At the hybrid DFT (HSE06) level, Lu3PdNi2 in P4/mmm (-1% biaxial strain in the (100) plane) shows a volume of 18.6 Å³/atom.
At the rev-vdW-DF2 level, the lead lithium phosphide PbLi4P2 in No. 65 shows a volume of 18.2 Å³/atom.